Computed values

crystal  symmetry  case  method  remark  on-site force constant of Nb along the softest direction [eV/Å²]  middle eigenvalue of the on-site force-constant matrix of Nb [eV/Å²]  on-site spring constant k_max of niobium in the direction of greatest stiffness [eV/Å²]
beta-Ga2O3  C2/m  Nb on Ga's site, octahedral Ga site, charge +1, 1 unpaired electron  DFT (r2SCAN)  -  20.8  25.8  33.2
alpha-germanium  -  substitutional Nb atom (Nb_Ge), charge +1, Nb relaxed off the site, like an interstitial beside a vacancy  DFT (PBEsol)  rough, as its electronic state depends on the k-points; the host's gap nearly or wholly closes in this functional; rough, as an atom is too loosely held to be harmonic; the force constants are rough; sensitive to a small gap between the defect's levels  11.1  13.3  14.8